Relaxed structures from a DFT study of these cases:
- a 2-atom Mn cluster on bare RuAl(110)
- a single Mn adatom on bare RuAl(110)
- a 3-atom Mn cluster on bare RuAl(110)
- a 4-atom Mn cluster on bare RuAl(110)
- a 5-atom Mn cluster on bare RuAl(110)
- a 6-atom Mn cluster on bare RuAl(110)

They can include metastable forms and reference structures, such as a clean host or a free molecule. Learned potentials proposed many of the starting structures, and made any amorphous part.

A slab (Al32Mn4Ru32, net moment 7.2 μB), relaxed in PBEsol with the first 32 atoms held:
68
Lattice="11.9071 0 0 -5.9535 8.4196 0 0 0 24.8" pbc="T T F"
Al 1.488 0 2
Al 4.465 0 2
Al 7.442 0 2
Al 10.419 0 2
Ru 0 2.105 2
Ru 2.977 2.105 2
Ru 5.954 2.105 2
Ru 8.93 2.105 2
Al -1.488 4.21 2
Al 1.488 4.21 2
Al 4.465 4.21 2
Al 7.442 4.21 2
Ru -2.977 6.315 2
Ru 0 6.315 2
Ru 2.977 6.315 2
Ru 5.954 6.315 2
Ru 0 0 4.105
Ru 2.977 0 4.105
Ru 5.954 0 4.105
Ru 8.93 0 4.105
Al -1.488 2.105 4.105
Al 1.488 2.105 4.105
Al 4.465 2.105 4.105
Al 7.442 2.105 4.105
Ru -2.977 4.21 4.105
Ru 0 4.21 4.105
Ru 2.977 4.21 4.105
Ru 5.954 4.21 4.105
Al -4.465 6.315 4.105
Al -1.488 6.315 4.105
Al 1.488 6.315 4.105
Al 4.465 6.315 4.105
Al -4.437 8.41 6.146
Al 10.411 0.004 6.203
Ru 0.03 2.101 6.186
Ru 2.976 2.103 6.185
Ru 5.923 2.101 6.176
Ru 8.93 2.114 6.218
Al -1.465 4.21 6.174
Al 1.507 4.22 6.172
Al 4.444 4.213 6.158
Al 7.415 4.205 6.178
Ru -2.979 6.289 6.223
Ru -0.002 6.317 6.212
Ru 2.982 6.328 6.211
Ru 5.948 6.319 6.229
Al -1.496 8.41 6.196
Al 1.479 8.419 6.184
Al -1.367 2.096 8.215
Al 7.319 2.093 8.22
Ru 2.935 0.007 8.26
Al 1.505 2.143 8.334
Al 4.446 2.071 8.323
Ru 0.026 4.249 8.306
Ru 3 4.209 8.261
Ru 5.885 4.216 8.305
Ru 8.933 4.178 8.343
Al -1.506 6.331 8.343
Al 1.522 6.322 8.345
Ru -5.868 8.401 8.287
Ru -0.004 8.384 8.279
Ru 8.907 0.062 8.389
Al 4.444 6.349 8.356
Al 7.443 6.279 8.354
Mn 10.567 0.175 10.17
Mn 8.918 2.002 10.203
Mn -1.465 3.941 10.205
Mn 7.385 3.996 10.183

A slab (Al32Mn4Ru32, net moment 7.1 μB), relaxed in PBEsol with the first 32 atoms held:
68
Lattice="11.9071 0 0 -5.9535 8.4196 0 0 0 24.8" pbc="T T F"
Al 1.488 0 2
Al 4.465 0 2
Al 7.442 0 2
Al 10.419 0 2
Ru 0 2.105 2
Ru 2.977 2.105 2
Ru 5.954 2.105 2
Ru 8.93 2.105 2
Al -1.488 4.21 2
Al 1.488 4.21 2
Al 4.465 4.21 2
Al 7.442 4.21 2
Ru -2.977 6.315 2
Ru 0 6.315 2
Ru 2.977 6.315 2
Ru 5.954 6.315 2
Ru 0 0 4.105
Ru 2.977 0 4.105
Ru 5.954 0 4.105
Ru 8.93 0 4.105
Al -1.488 2.105 4.105
Al 1.488 2.105 4.105
Al 4.465 2.105 4.105
Al 7.442 2.105 4.105
Ru -2.977 4.21 4.105
Ru 0 4.21 4.105
Ru 2.977 4.21 4.105
Ru 5.954 4.21 4.105
Al -4.465 6.315 4.105
Al -1.488 6.315 4.105
Al 1.488 6.315 4.105
Al 4.465 6.315 4.105
Al -1.461 4.2 6.146
Al 4.486 0.011 6.171
Al 7.42 0.003 6.157
Ru -0.002 2.08 6.219
Ru 2.974 2.108 6.212
Ru 5.959 2.118 6.208
Ru 8.925 2.109 6.228
Al 1.48 4.201 6.195
Al 4.458 4.208 6.185
Al 7.433 4.214 6.205
Ru -2.946 6.312 6.183
Ru -0.001 6.313 6.182
Ru 2.947 6.311 6.174
Ru 5.952 6.322 6.218
Al -4.444 8.418 6.175
Al 4.439 8.415 6.18
Al -4.342 6.307 8.206
Al 4.335 6.297 8.219
Ru 3.007 0.04 8.303
Ru 5.98 0.002 8.262
Ru 8.857 0.007 8.306
Al 1.464 2.119 8.341
Al 4.504 2.113 8.346
Al 10.421 2.065 8.348
Ru -2.887 4.194 8.288
Ru -0.044 4.214 8.261
Ru 2.969 4.169 8.274
Al 1.469 6.277 8.316
Al -1.469 6.357 8.329
Ru 5.956 8.383 8.347
Al 7.42 2.146 8.352
Ru 5.93 4.276 8.394
Mn 7.599 4.399 10.171
Mn 5.945 6.235 10.193
Mn -4.427 8.159 10.202
Mn 4.401 8.208 10.178

A slab (Al32Mn4Ru32, net moment 6.4 μB), relaxed in PBEsol with the first 32 atoms held:
68
Lattice="11.9071 0 0 -5.9535 8.4196 0 0 0 24.8" pbc="T T F"
Al 1.488 0 2
Al 4.465 0 2
Al 7.442 0 2
Al 10.419 0 2
Ru 0 2.105 2
Ru 2.977 2.105 2
Ru 5.954 2.105 2
Ru 8.93 2.105 2
Al -1.488 4.21 2
Al 1.488 4.21 2
Al 4.465 4.21 2
Al 7.442 4.21 2
Ru -2.977 6.315 2
Ru 0 6.315 2
Ru 2.977 6.315 2
Ru 5.954 6.315 2
Ru 0 0 4.105
Ru 2.977 0 4.105
Ru 5.954 0 4.105
Ru 8.93 0 4.105
Al -1.488 2.105 4.105
Al 1.488 2.105 4.105
Al 4.465 2.105 4.105
Al 7.442 2.105 4.105
Ru -2.977 4.21 4.105
Ru 0 4.21 4.105
Ru 2.977 4.21 4.105
Ru 5.954 4.21 4.105
Al -4.465 6.315 4.105
Al -1.488 6.315 4.105
Al 1.488 6.315 4.105
Al 4.465 6.315 4.105
Al 7.442 0.003 6.19
Al 10.419 0.003 6.19
Ru 0.022 2.103 6.186
Ru 2.977 2.096 6.182
Ru 5.931 2.103 6.186
Ru 8.931 2.123 6.215
Al -1.454 4.21 6.155
Al 1.509 4.212 6.167
Al 4.444 4.213 6.167
Al 7.407 4.21 6.155
Ru -2.977 6.298 6.231
Ru 0 6.319 6.216
Ru 2.977 6.316 6.197
Ru 5.954 6.319 6.216
Al -4.462 8.413 6.187
Al -1.491 8.413 6.187
Al -1.391 2.083 8.244
Al 7.345 2.083 8.243
Ru 2.977 0.011 8.263
Ru 8.93 0.047 8.335
Al 1.496 2.102 8.311
Al 4.458 2.101 8.311
Ru 0.036 4.236 8.298
Ru 2.977 4.201 8.266
Ru 5.918 4.236 8.298
Ru 8.93 4.207 8.269
Al 1.521 6.331 8.343
Al 4.432 6.331 8.343
Ru -0.009 8.392 8.275
Ru 5.963 8.392 8.275
Al -4.47 6.326 8.352
Al -1.483 6.326 8.352
Mn -1.51 3.953 10.106
Mn 7.464 3.952 10.106
Mn 8.93 1.616 10.201
Mn 8.931 3.321 11.896

A slab (Al32Mn4Ru32, net moment 6.4 μB), relaxed in PBEsol with the first 32 atoms held:
68
Lattice="11.9071 0 0 -5.9535 8.4196 0 0 0 24.8" pbc="T T F"
Al 1.488 0 2
Al 4.465 0 2
Al 7.442 0 2
Al 10.419 0 2
Ru 0 2.105 2
Ru 2.977 2.105 2
Ru 5.954 2.105 2
Ru 8.93 2.105 2
Al -1.488 4.21 2
Al 1.488 4.21 2
Al 4.465 4.21 2
Al 7.442 4.21 2
Ru -2.977 6.315 2
Ru 0 6.315 2
Ru 2.977 6.315 2
Ru 5.954 6.315 2
Ru 0 0 4.105
Ru 2.977 0 4.105
Ru 5.954 0 4.105
Ru 8.93 0 4.105
Al -1.488 2.105 4.105
Al 1.488 2.105 4.105
Al 4.465 2.105 4.105
Al 7.442 2.105 4.105
Ru -2.977 4.21 4.105
Ru 0 4.21 4.105
Ru 2.977 4.21 4.105
Ru 5.954 4.21 4.105
Al -4.465 6.315 4.105
Al -1.488 6.315 4.105
Al 1.488 6.315 4.105
Al 4.465 6.315 4.105
Al 4.434 -0.001 6.156
Al 7.473 -0.001 6.156
Ru 0 2.114 6.182
Ru 2.954 2.107 6.186
Ru 5.954 2.087 6.216
Ru 8.953 2.107 6.186
Al -1.486 4.216 6.186
Al 1.486 4.216 6.186
Al 4.465 4.207 6.191
Al 7.442 4.207 6.191
Ru -2.977 6.31 6.216
Ru 0 6.331 6.231
Ru 2.977 6.31 6.216
Ru 5.954 6.313 6.197
Al -4.487 8.417 6.165
Al 4.487 8.417 6.165
Al 4.365 2.131 8.243
Al 7.542 2.131 8.243
Ru 0 0.008 8.266
Ru 5.954 0.009 8.279
Al -1.48 2.109 8.311
Al 1.48 2.109 8.311
Ru -2.965 4.24 8.275
Ru 0 4.2 8.264
Ru 2.966 4.24 8.275
Ru 5.953 4.162 8.337
Al 4.498 6.298 8.344
Al 7.409 6.298 8.344
Ru -3.015 8.394 8.293
Ru 3.014 8.394 8.293
Al -1.49 6.306 8.353
Al 1.491 6.306 8.353
Mn 4.466 0.265 10.103
Mn 7.44 0.266 10.103
Mn 5.953 2.582 10.199
Mn 5.954 0.859 11.877

A slab (Al32Mn4Ru32, net moment 9.3 μB), relaxed in r2SCAN+rVV10 with the first 32 atoms held:
68
Lattice="11.9071 0 0 -5.9535 8.4196 0 0 0 24.8" pbc="T T F"
Al 1.488 0 2
Al 4.465 0 2
Al 7.442 0 2
Al 10.419 0 2
Ru 0 2.105 2
Ru 2.977 2.105 2
Ru 5.954 2.105 2
Ru 8.93 2.105 2
Al -1.488 4.21 2
Al 1.488 4.21 2
Al 4.465 4.21 2
Al 7.442 4.21 2
Ru -2.977 6.315 2
Ru 0 6.315 2
Ru 2.977 6.315 2
Ru 5.954 6.315 2
Ru 0 0 4.105
Ru 2.977 0 4.105
Ru 5.954 0 4.105
Ru 8.93 0 4.105
Al -1.488 2.105 4.105
Al 1.488 2.105 4.105
Al 4.465 2.105 4.105
Al 7.442 2.105 4.105
Ru -2.977 4.21 4.105
Ru 0 4.21 4.105
Ru 2.977 4.21 4.105
Ru 5.954 4.21 4.105
Al -4.465 6.315 4.105
Al -1.488 6.315 4.105
Al 1.488 6.315 4.105
Al 4.465 6.315 4.105
Al 1.5 -0.001 6.198
Al 4.482 0.006 6.169
Al 7.421 0.002 6.156
Ru 0.002 2.092 6.216
Ru 2.979 2.109 6.213
Ru 5.953 2.114 6.206
Ru 8.926 2.106 6.21
Al -1.466 4.204 6.15
Al 1.489 4.203 6.194
Al 4.458 4.213 6.197
Al 7.435 4.214 6.213
Ru -2.955 6.315 6.196
Ru 0 6.31 6.187
Ru 2.949 6.311 6.178
Ru 5.958 6.317 6.225
Al 4.451 8.415 6.196
Al -4.356 6.305 8.24
Al 4.343 6.326 8.205
Ru 3.032 0.034 8.315
Ru 5.972 0.002 8.277
Ru 8.835 0.01 8.309
Al 1.48 2.104 8.31
Al 4.5 2.124 8.336
Al 7.422 2.145 8.298
Al 10.416 2.062 8.3
Ru -2.877 4.195 8.291
Ru -0.026 4.207 8.281
Ru 2.967 4.187 8.307
Al -1.463 6.345 8.316
Al 1.467 6.283 8.303
Ru 5.929 4.277 8.424
Ru 5.951 8.377 8.392
Mn 7.632 4.162 10.281
Mn 5.854 6.135 10.319
Mn -4.398 8.304 10.31
Mn 4.342 8.381 10.289

A slab (Al32Mn4Ru32, net moment 7.4 μB), relaxed in RPBE with the first 32 atoms held:
68
Lattice="11.9071 0 0 -5.9535 8.4196 0 0 0 24.8" pbc="T T F"
Al 1.488 0 2
Al 4.465 0 2
Al 7.442 0 2
Al 10.419 0 2
Ru 0 2.105 2
Ru 2.977 2.105 2
Ru 5.954 2.105 2
Ru 8.93 2.105 2
Al -1.488 4.21 2
Al 1.488 4.21 2
Al 4.465 4.21 2
Al 7.442 4.21 2
Ru -2.977 6.315 2
Ru 0 6.315 2
Ru 2.977 6.315 2
Ru 5.954 6.315 2
Ru 0 0 4.105
Ru 2.977 0 4.105
Ru 5.954 0 4.105
Ru 8.93 0 4.105
Al -1.488 2.105 4.105
Al 1.488 2.105 4.105
Al 4.465 2.105 4.105
Al 7.442 2.105 4.105
Ru -2.977 4.21 4.105
Ru 0 4.21 4.105
Ru 2.977 4.21 4.105
Ru 5.954 4.21 4.105
Al -4.465 6.315 4.105
Al -1.488 6.315 4.105
Al 1.488 6.315 4.105
Al 4.465 6.315 4.105
Al 4.479 0.007 6.223
Al 7.423 0.003 6.211
Al -1.465 4.202 6.205
Al 1.485 4.202 6.249
Al 4.46 4.212 6.248
Ru -2.955 6.312 6.243
Ru -0.001 6.312 6.232
Ru 2.952 6.313 6.227
Al -4.449 8.418 6.247
Al 4.447 8.415 6.245
Ru 0.001 2.083 6.267
Ru 2.977 2.107 6.261
Ru 5.955 2.118 6.257
Ru 8.926 2.108 6.268
Al 7.434 4.214 6.266
Ru 5.957 6.321 6.276
Al -4.357 6.306 8.34
Al 4.348 6.317 8.319
Ru 3.021 0.033 8.424
Ru 5.969 0.001 8.368
Ru 8.851 0.012 8.418
Al 1.476 2.107 8.429
Al 4.499 2.121 8.447
Al 7.417 2.142 8.431
Al 10.421 2.069 8.432
Ru -2.894 4.191 8.4
Ru -0.026 4.208 8.373
Ru 2.968 4.181 8.396
Al -1.466 6.339 8.431
Al 1.468 6.286 8.415
Ru 5.933 4.275 8.534
Ru 5.952 8.381 8.503
Mn 7.625 4.254 10.407
Mn 5.885 6.168 10.435
Mn -4.403 8.243 10.437
Mn 4.355 8.311 10.413

A slab (Al32Mn4Ru32, net moment 6.2 μB), relaxed in r2SCAN+rVV10 with the first 32 atoms held:
68
Lattice="11.9071 0 0 -5.9535 8.4196 0 0 0 24.8" pbc="T T F"
Al 1.488 0 2
Al 4.465 0 2
Al 7.442 0 2
Al 10.419 0 2
Ru 0 2.105 2
Ru 2.977 2.105 2
Ru 5.954 2.105 2
Ru 8.93 2.105 2
Al -1.488 4.21 2
Al 1.488 4.21 2
Al 4.465 4.21 2
Al 7.442 4.21 2
Ru -2.977 6.315 2
Ru 0 6.315 2
Ru 2.977 6.315 2
Ru 5.954 6.315 2
Ru 0 0 4.105
Ru 2.977 0 4.105
Ru 5.954 0 4.105
Ru 8.93 0 4.105
Al -1.488 2.105 4.105
Al 1.488 2.105 4.105
Al 4.465 2.105 4.105
Al 7.442 2.105 4.105
Ru -2.977 4.21 4.105
Ru 0 4.21 4.105
Ru 2.977 4.21 4.105
Ru 5.954 4.21 4.105
Al -4.465 6.315 4.105
Al -1.488 6.315 4.105
Al 1.488 6.315 4.105
Al 4.465 6.315 4.105
Al 7.432 0 6.189
Al 10.429 0 6.189
Ru 0.012 2.103 6.195
Ru 2.977 2.098 6.19
Ru 5.942 2.103 6.195
Ru 8.93 2.113 6.207
Al -1.471 4.214 6.189
Al 1.5 4.207 6.169
Al 4.454 4.207 6.169
Al 7.425 4.214 6.189
Ru -2.977 6.316 6.217
Ru 0.004 6.316 6.207
Ru 2.977 6.307 6.197
Ru 5.949 6.316 6.207
Al -4.47 8.417 6.192
Al -1.483 8.417 6.192
Al -1.447 2.116 8.25
Al 7.401 2.116 8.25
Ru 8.931 0.019 8.307
Al 1.498 2.099 8.3
Al 4.456 2.099 8.3
Ru -2.977 4.228 8.318
Ru 0.055 4.223 8.326
Ru 2.977 4.205 8.279
Ru 5.899 4.223 8.326
Al -1.465 6.313 8.302
Al 1.507 6.331 8.317
Al 4.447 6.33 8.317
Al 7.419 6.313 8.302
Ru -5.948 8.418 8.311
Ru -2.977 8.418 8.288
Ru -0.006 8.418 8.311
Mn -1.459 4.117 10.292
Mn 7.413 4.117 10.292
Mn 8.93 1.275 10.411
Mn 8.931 3.137 12.292

A slab (Al32Mn4Ru32, net moment 7.8 μB), relaxed in RPBE with the first 32 atoms held:
68
Lattice="11.9071 0 0 -5.9535 8.4196 0 0 0 24.8" pbc="T T F"
Al 1.488 0 2
Al 4.465 0 2
Al 7.442 0 2
Al 10.419 0 2
Ru 0 2.105 2
Ru 2.977 2.105 2
Ru 5.954 2.105 2
Ru 8.93 2.105 2
Al -1.488 4.21 2
Al 1.488 4.21 2
Al 4.465 4.21 2
Al 7.442 4.21 2
Ru -2.977 6.315 2
Ru 0 6.315 2
Ru 2.977 6.315 2
Ru 5.954 6.315 2
Ru 0 0 4.105
Ru 2.977 0 4.105
Ru 5.954 0 4.105
Ru 8.93 0 4.105
Al -1.488 2.105 4.105
Al 1.488 2.105 4.105
Al 4.465 2.105 4.105
Al 7.442 2.105 4.105
Ru -2.977 4.21 4.105
Ru 0 4.21 4.105
Ru 2.977 4.21 4.105
Ru 5.954 4.21 4.105
Al -4.465 6.315 4.105
Al -1.488 6.315 4.105
Al 1.488 6.315 4.105
Al 4.465 6.315 4.105
Al 7.441 0.003 6.245
Al 10.42 0.003 6.245
Ru 0.013 2.103 6.244
Ru 2.977 2.098 6.236
Ru 5.94 2.103 6.244
Al -1.466 4.212 6.231
Al 1.501 4.21 6.221
Al 4.453 4.21 6.222
Al 7.42 4.212 6.231
Ru 2.977 6.313 6.244
Al -4.466 8.415 6.245
Al -1.487 8.415 6.245
Ru 8.93 2.118 6.263
Ru -2.977 6.306 6.27
Ru 0.003 6.318 6.26
Ru 5.95 6.318 6.26
Ru 2.977 0.004 8.379
Ru 8.93 0.03 8.433
Al -1.43 2.107 8.365
Al 1.492 2.097 8.416
Al 4.462 2.097 8.416
Al 7.384 2.107 8.365
Ru -2.977 4.223 8.409
Ru 0.044 4.231 8.428
Ru 2.977 4.197 8.372
Ru 5.91 4.231 8.429
Al -1.475 6.321 8.432
Al 1.519 6.328 8.437
Al 4.435 6.328 8.437
Al 7.429 6.321 8.432
Ru 0 8.406 8.396
Ru 5.953 8.405 8.396
Mn -1.484 4.04 10.39
Mn 7.438 4.04 10.39
Mn 8.93 1.419 10.498
Mn 8.93 3.2 12.388

A slab (Al32Mn5Ru32, net moment 11.4 μB), relaxed in PBEsol with the first 32 atoms held:
69
Lattice="11.9071 0 0 -5.9535 8.4196 0 0 0 24.8" pbc="T T F"
Al 1.488 0 2
Al 4.465 0 2
Al 7.442 0 2
Al 10.419 0 2
Ru 0 2.105 2
Ru 2.977 2.105 2
Ru 5.954 2.105 2
Ru 8.93 2.105 2
Al -1.488 4.21 2
Al 1.488 4.21 2
Al 4.465 4.21 2
Al 7.442 4.21 2
Ru -2.977 6.315 2
Ru 0 6.315 2
Ru 2.977 6.315 2
Ru 5.954 6.315 2
Ru 0 0 4.105
Ru 2.977 0 4.105
Ru 5.954 0 4.105
Ru 8.93 0 4.105
Al -1.488 2.105 4.105
Al 1.488 2.105 4.105
Al 4.465 2.105 4.105
Al 7.442 2.105 4.105
Ru -2.977 4.21 4.105
Ru 0 4.21 4.105
Ru 2.977 4.21 4.105
Ru 5.954 4.21 4.105
Al -4.465 6.315 4.105
Al -1.488 6.315 4.105
Al 1.488 6.315 4.105
Al 4.465 6.315 4.105
Al 1.468 0.004 6.176
Al 4.486 0.004 6.177
Ru -0.033 2.105 6.188
Ru 2.977 2.105 6.223
Ru 5.987 2.105 6.188
Ru 8.93 2.105 6.188
Al -1.515 4.218 6.161
Al 1.468 4.205 6.177
Al 4.486 4.206 6.176
Al 7.468 4.22 6.164
Ru -2.976 6.343 6.223
Ru 0 6.315 6.23
Ru 2.976 6.287 6.223
Ru 5.954 6.315 6.23
Al 1.515 8.411 6.162
Al 4.439 8.41 6.164
Al 1.362 2.106 8.223
Al 4.591 2.104 8.223
Ru 2.976 0.033 8.347
Ru 8.927 0.001 8.265
Al 7.467 2.108 8.341
Al 10.394 2.102 8.341
Ru -2.973 4.209 8.265
Ru -0.061 4.235 8.303
Ru 2.977 4.177 8.347
Ru 6.009 4.233 8.305
Ru 0.061 8.395 8.303
Ru 5.898 8.396 8.305
Al -4.448 6.329 8.361
Al -1.505 6.333 8.363
Al 1.505 6.297 8.363
Al 4.448 6.3 8.361
Mn 1.422 0.24 10.2
Mn 4.531 0.235 10.197
Mn 2.977 2.105 10.207
Mn 1.423 3.975 10.197
Mn 4.532 3.97 10.201

A slab (Al32Mn5Ru32, net moment 3.3 μB), relaxed in PBEsol with the first 32 atoms held:
69
Lattice="11.9071 0 0 -5.9535 8.4196 0 0 0 24.8" pbc="T T F"
Al 1.488 0 2
Al 4.465 0 2
Al 7.442 0 2
Al 10.419 0 2
Ru 0 2.105 2
Ru 2.977 2.105 2
Ru 5.954 2.105 2
Ru 8.93 2.105 2
Al -1.488 4.21 2
Al 1.488 4.21 2
Al 4.465 4.21 2
Al 7.442 4.21 2
Ru -2.977 6.315 2
Ru 0 6.315 2
Ru 2.977 6.315 2
Ru 5.954 6.315 2
Ru 0 0 4.105
Ru 2.977 0 4.105
Ru 5.954 0 4.105
Ru 8.93 0 4.105
Al -1.488 2.105 4.105
Al 1.488 2.105 4.105
Al 4.465 2.105 4.105
Al 7.442 2.105 4.105
Ru -2.977 4.21 4.105
Ru 0 4.21 4.105
Ru 2.977 4.21 4.105
Ru 5.954 4.21 4.105
Al -4.465 6.315 4.105
Al -1.488 6.315 4.105
Al 1.488 6.315 4.105
Al 4.465 6.315 4.105
Al 4.455 4.211 6.137
Al -4.442 8.41 6.141
Al 7.434 -0.001 6.18
Al 10.411 0.009 6.203
Ru 0.031 2.11 6.192
Ru 2.979 2.099 6.193
Ru 5.925 2.1 6.174
Ru 8.925 2.112 6.211
Al -1.488 4.212 6.162
Al 1.518 4.219 6.187
Al 7.417 4.206 6.192
Ru -2.985 6.295 6.218
Ru 0.002 6.309 6.221
Ru 2.987 6.328 6.221
Ru 5.946 6.319 6.23
Al -1.492 8.405 6.197
Al -1.382 2.097 8.208
Al 7.315 2.112 8.218
Al 4.451 2.034 8.334
Al 1.514 2.13 8.316
Ru 3.057 4.198 8.304
Ru 5.85 4.214 8.305
Ru 0.005 4.256 8.314
Al -1.514 6.339 8.34
Al 1.545 6.329 8.342
Ru -5.866 8.399 8.284
Ru -3.029 8.404 8.255
Ru 0.011 8.386 8.274
Ru 8.899 0.08 8.388
Ru 8.939 4.178 8.353
Al 7.431 6.258 8.356
Al 4.44 6.373 8.377
Mn 10.575 0.201 10.173
Mn 8.899 2.007 10.211
Mn 7.378 4.007 10.194
Mn 1.493 4.203 10.214
Mn -1.431 3.913 10.275

A slab (Al32Mn5Ru32, net moment 11.3 μB), relaxed in PBEsol with the first 32 atoms held:
69
Lattice="11.9071 0 0 -5.9535 8.4196 0 0 0 24.8" pbc="T T F"
Al 1.488 0 2
Al 4.465 0 2
Al 7.442 0 2
Al 10.419 0 2
Ru 0 2.105 2
Ru 2.977 2.105 2
Ru 5.954 2.105 2
Ru 8.93 2.105 2
Al -1.488 4.21 2
Al 1.488 4.21 2
Al 4.465 4.21 2
Al 7.442 4.21 2
Ru -2.977 6.315 2
Ru 0 6.315 2
Ru 2.977 6.315 2
Ru 5.954 6.315 2
Ru 0 0 4.105
Ru 2.977 0 4.105
Ru 5.954 0 4.105
Ru 8.93 0 4.105
Al -1.488 2.105 4.105
Al 1.488 2.105 4.105
Al 4.465 2.105 4.105
Al 7.442 2.105 4.105
Ru -2.977 4.21 4.105
Ru 0 4.21 4.105
Ru 2.977 4.21 4.105
Ru 5.954 4.21 4.105
Al -4.465 6.315 4.105
Al -1.488 6.315 4.105
Al 1.488 6.315 4.105
Al 4.465 6.315 4.105
Al 1.468 0.004 6.177
Al 4.486 0.004 6.178
Ru -0.033 2.105 6.188
Ru 2.977 2.105 6.223
Ru 5.987 2.105 6.188
Ru 8.93 2.105 6.186
Al -1.515 4.218 6.162
Al 1.468 4.206 6.178
Al 4.486 4.206 6.177
Al 7.468 4.219 6.164
Ru -2.976 6.341 6.221
Ru 0 6.315 6.229
Ru 2.976 6.288 6.221
Ru 5.954 6.315 6.23
Al 1.515 8.411 6.162
Al 4.439 8.41 6.164
Al 1.362 2.106 8.219
Al 4.592 2.104 8.219
Ru 2.976 0.033 8.348
Ru 8.928 0.001 8.266
Al 7.467 2.107 8.339
Al 10.394 2.102 8.339
Ru -2.974 4.209 8.266
Ru -0.062 4.235 8.303
Ru 2.977 4.177 8.348
Ru 6.011 4.235 8.304
Ru 0.062 8.395 8.303
Ru 5.896 8.395 8.304
Al -4.447 6.33 8.36
Al -1.506 6.333 8.361
Al 1.506 6.297 8.361
Al 4.447 6.3 8.36
Mn 1.421 0.243 10.199
Mn 4.532 0.24 10.197
Mn 2.977 2.105 10.205
Mn 1.422 3.97 10.197
Mn 4.532 3.967 10.199

A slab (Al32Mn5Ru32, net moment 11.4 μB), relaxed in PBEsol with the first 32 atoms held:
69
Lattice="11.9071 0 0 -5.9535 8.4196 0 0 0 24.8" pbc="T T F"
Al 1.488 0 2
Al 4.465 0 2
Al 7.442 0 2
Al 10.419 0 2
Ru 0 2.105 2
Ru 2.977 2.105 2
Ru 5.954 2.105 2
Ru 8.93 2.105 2
Al -1.488 4.21 2
Al 1.488 4.21 2
Al 4.465 4.21 2
Al 7.442 4.21 2
Ru -2.977 6.315 2
Ru 0 6.315 2
Ru 2.977 6.315 2
Ru 5.954 6.315 2
Ru 0 0 4.105
Ru 2.977 0 4.105
Ru 5.954 0 4.105
Ru 8.93 0 4.105
Al -1.488 2.105 4.105
Al 1.488 2.105 4.105
Al 4.465 2.105 4.105
Al 7.442 2.105 4.105
Ru -2.977 4.21 4.105
Ru 0 4.21 4.105
Ru 2.977 4.21 4.105
Ru 5.954 4.21 4.105
Al -4.465 6.315 4.105
Al -1.488 6.315 4.105
Al 1.488 6.315 4.105
Al 4.465 6.315 4.105
Al 1.514 0.009 6.164
Al 4.44 0.009 6.164
Ru 0 2.105 6.23
Ru 2.977 2.129 6.22
Ru 5.954 2.105 6.23
Ru 8.931 2.081 6.22
Al -1.514 4.201 6.164
Al 1.469 4.213 6.179
Al 4.485 4.213 6.179
Al 7.468 4.201 6.164
Ru -2.977 6.315 6.185
Ru -0.034 6.315 6.186
Ru 2.977 6.315 6.218
Ru 5.988 6.315 6.185
Al 1.469 8.417 6.179
Al 4.485 8.417 6.179
Al 1.364 6.315 8.207
Al 4.589 6.315 8.206
Ru 0.061 0.026 8.305
Ru 2.977 0.001 8.267
Ru 5.892 0.026 8.306
Ru -2.977 4.209 8.267
Ru -0.061 4.184 8.305
Ru 2.977 4.243 8.349
Ru 6.015 4.184 8.305
Al -4.441 6.315 8.335
Al -1.513 6.314 8.335
Ru 2.977 8.387 8.349
Al 1.508 2.123 8.362
Al 4.446 2.124 8.362
Al 7.462 2.086 8.362
Al 10.399 2.087 8.362
Mn 1.42 4.481 10.2
Mn 4.534 4.481 10.2
Mn 2.977 6.315 10.187
Mn 1.42 8.15 10.2
Mn 4.534 8.147 10.2

A slab (Al32Mn5Ru32, net moment 13 μB), relaxed in PBEsol with the first 32 atoms held:
69
Lattice="11.9071 0 0 -5.9535 8.4196 0 0 0 24.8" pbc="T T F"
Al 1.488 0 2
Al 4.465 0 2
Al 7.442 0 2
Al 10.419 0 2
Ru 0 2.105 2
Ru 2.977 2.105 2
Ru 5.954 2.105 2
Ru 8.93 2.105 2
Al -1.488 4.21 2
Al 1.488 4.21 2
Al 4.465 4.21 2
Al 7.442 4.21 2
Ru -2.977 6.315 2
Ru 0 6.315 2
Ru 2.977 6.315 2
Ru 5.954 6.315 2
Ru 0 0 4.105
Ru 2.977 0 4.105
Ru 5.954 0 4.105
Ru 8.93 0 4.105
Al -1.488 2.105 4.105
Al 1.488 2.105 4.105
Al 4.465 2.105 4.105
Al 7.442 2.105 4.105
Ru -2.977 4.21 4.105
Ru 0 4.21 4.105
Ru 2.977 4.21 4.105
Ru 5.954 4.21 4.105
Al -4.465 6.315 4.105
Al -1.488 6.315 4.105
Al 1.488 6.315 4.105
Al 4.465 6.315 4.105
Al 1.494 0.003 6.208
Ru -0.037 2.105 6.17
Ru 2.98 2.11 6.208
Ru 5.987 2.097 6.168
Ru 8.931 2.102 6.178
Al -1.514 4.222 6.168
Al 1.472 4.211 6.174
Al 4.494 4.204 6.185
Al 7.457 4.209 6.164
Ru -2.988 6.323 6.212
Ru 0.004 6.317 6.217
Ru 2.984 6.293 6.218
Ru 5.961 6.317 6.24
Al -1.483 8.413 6.183
Al 1.502 8.409 6.196
Al 4.445 8.41 6.154
Al 1.341 2.112 8.168
Al 4.615 2.083 8.206
Al -1.511 2.146 8.318
Al 7.468 2.067 8.307
Ru 2.975 4.176 8.335
Ru 6.026 4.215 8.335
Ru 8.9 4.22 8.268
Ru -0.043 4.262 8.307
Al -1.537 6.333 8.348
Ru 0.017 8.371 8.269
Ru 3.029 8.418 8.266
Ru 5.876 8.401 8.314
Ru 3.001 0.081 8.383
Al 1.523 6.32 8.351
Al 4.463 6.266 8.369
Al -4.441 6.368 8.383
Mn 2.941 2.087 10.037
Mn 1.358 0.349 10.203
Mn 1.408 3.906 10.203
Mn 4.526 3.873 10.22
Mn 2.831 2.199 12.161
